Crystal; System; Functional; Remark; Substitutional Zr energy relative to the most stable Zr site there [eV]; ΔE(Zr_Cu–V_Cu) vs. the lowest-energy Zr configuration there [eV]
Zr diffusion along the coincidence interface of Cu(111) with Al-terminated α-Al2O3(0001); matched at 13:4 surface cells, rotated by 13.9°, Al2O3 strained by -4.2% and -4.2%; RPBE; "the same calculation in r2SCAN missed its lab check; an idealized interface; the cell's two interfaces act on each other across the thin layer"; 0.43; 0.00